DFT results

| Crystal | Space group | System | Functional | Remark | m_h* (harmonic average over directions) [mₑ] |
|---|---|---|---|---|---|
| SrSnHfZrO6 | R3m, #160 | under biaxial strain of -1.5% in the (0001) plane, other dimensions fixed | DFT-PBE | doubtful | 1.201 |